First-principles data

Compound  System  Method  Remark  IR intensity per cell with the field normal to the surface [km/mol]
Si(110) covered with hydrogen except at the reacting site  band of the rock of CH3 bonded to Si (mixed with the wag of SiH2 bonded to C and Si; Si-C stretch of CH3 bonded to Si; the lower in wavenumber of 2 such; one mode per cell) at the reacting site after the step SiH3CH3(g) → SiH2CH3* + H* (at two bonded surface atoms (bare Si and bare Si)), cell area 1.3 nm²  r2SCAN+rVV10  not checked against measurements; this method's intensities are noisy on Si and Ge, and weak ones by twofold or more; the product may have lower forms  5.0
a-SiO₂ terminated by OH at an areal density of 4.1 nm⁻²  band of the O-H stretch of weakly hydrogen-bonded OH bonded to Si (one mode per cell), cell area 1.5 nm²  DFT (PBEsol)  not checked against measurements; one small patch, and a learned potential made the glass  8.3
(0001)-oriented β-Si₃N₄ with 6.0 NH₂ and 6.0 NH surface species per nm²  band of the antisymmetric C-H stretch of CH3 bonded to N (the 2nd highest in wavenumber of 3 such; one mode per cell) at the reacting site after the step N-H* + HfCp(NMe2)3 → N-Hf(C5H5)(NMe2)2* + HNMe2, cell area 1.5 nm²  rev-vdW-DF2  not checked against measurements; the product may have lower forms  0.1
hydroxylated α-Al2O3(0001), with 15.3 bridging OH per nm²  band of the antisymmetric Mo-F stretch of F bonded to Mo (mixed with the skeletal bend at Al bonded to six O; one mode per cell) at the reacting site after the step O-H* + O-MoF5* → (O)2MoF4* + HF (earlier: MoF6 binds at O-H and loses F as HF), 1.4 nm² cell  r2SCAN+rVV10  not checked against measurements; the product may have lower forms; less sure, as it couples to atoms that were held  0.1
Ge(100)-(2×1) with 0.5 ML OH and 0.5 ML H (one of each on every dimer, OH all on one side of the row)  band of the bend of OH bonded to Ge (4 modes per cell) at the reacting site before the step O-H* + HfCl4 → O-HfCl3* + HCl, cell area 1.3 nm²  r2SCAN+rVV10  not checked against measurements; this method's intensities are noisy on Si and Ge, and weak ones by twofold or more  170
hydroxylated tetragonal SrTiO3(001), SrO-ended, with 3.3 OH that bridge two Sr and 3.3 lattice OH per nm²  band of the bend of OH bonded to two Sr (mixed with the skeletal bend at OH bonded to two Sr and Ti; 5 modes per cell), 1.2 nm² cell  DFT (PBEsol)  not checked against measurements; the real surface's full reconstruction is left out  0.1
amorphous HfO₂ with 6.7 F atoms/nm²  band of the skeletal bend at Hf bonded to five F and O (mixed with the skeletal bend at Hf bonded to two F and four O; 2 modes per cell), cell area 1.2 nm²  DFT (PBEsol)  not checked against measurements; one small patch, and a learned potential made the glass; less sure, as it couples to atoms that were held  25
AlN(101̄0) slab with a single H adsorbed on every top-layer N and a single NH₂ on every top-layer Al  band of the wag of CH2 bonded to C and N (2 modes per cell) at the reacting site after the step N-H* + Hf(NEtMe)4 → N-Hf(NEtMe)3* + HNEtMe, cell area 0.9 nm²  r2SCAN+rVV10  not checked against measurements; noisy force constants; the product may have lower forms  0.4